{"formula": "monoclinic ZrO₂", "sg": "#14", "case": "Cl(O)-Al(Zr) pair, charge -1, spin 1/2, on the O site with 3 Zr at a mean 2.09 Å, about C1 symmetry, nucleus: Zr with 7 O at 2.03 to 2.33 Å, 3.96 Å from the atom with the most spin", "xc": "r²SCAN on HSE06 geometries", "remark": "hardly checked against measurements for such a metal; the orbital term is left out, and may be large; the isotropic part lacks core polarization; in a test radical the isotropic part was over 25% off the all-electron value", "⁹¹Zr anisotropic hyperfine coupling constant b (A∥ = a + 2b) [MHz]": 0.92}